Calculated properties

Compound & Space group & Theory & Result \\
\hline
YPmNa$_{2}$F$_{8}$ & #119 & r²SCAN & volume 13.5 Å³ per atom \\
Cs3CuCl5 & I422 & r2SCAN+U+rVV10 & volume 33.3 Å³ per atom \\
Ag$_{3}$CaO$_{4}$ & #223 & r²SCAN & states at the Fermi level per eV per atom of its element (Ag 4d) 0.37; states at the Fermi level per eV per atom of its element (Ca 3d) 0.009; states at the Fermi level per eV per atom of its element (O 2p) 0.37 \\
VCa$_{2}$BaF$_{8}$ & #10 & r2SCAN+U & Curie temperature 0.12 K; mean field temperature 0.81 K; Curie Weiss temperature 0.81 K; magnon bandwidth 0.28 meV \\
ZrMoFe & Amm2 & r²SCAN & states at the Fermi level 0.72 per eV per atom \\
AlNi$_{6}$Zr$_{2}$ & #164 & r²SCAN & interband ε2 (3 eV) 16; interband ε2 (5 eV) 7.6 \\
C$_{6}$H$_{9}$N$_{5}$Pd & #2 & r2SCAN+rVV10 & electron mass (at 5° from b) 4.0 m_e; electron mass (at 7° from the normal to the ab plane) 5.9 m_e; electron mass (at 9° from the normal to the bc plane) 19 m_e \\
TaTeBr$_{9}$ & #11 & r2SCAN+rVV10 & volume 32.7 Å³ per atom \\